crystal  case  method  remark  XPS chemical shift ΔEb of the Ga 2p level relative to its mean in the defect-free film [eV]
underdense amorphous InGaZnO4 of density 5.53 g/cm³  Ga atom (neighbours O at 1.82, 1.82, 1.85 and 1.91 Å; nearest metal In at 2.99 Å; 2.52 Å from the defect) at interstitial H (charge +1; as a hydroxyl; nearest metals Zn at 2.4 Å, Ga at 2.5 Å, Ga at 2.5 Å, In at 2.6 Å and In at 3.0 Å)  r2SCAN ΔSCF  not checked against measurements; a learned potential made the glass; without the cell's charged background, about 0.2 eV higher per unit of positive charge  0.72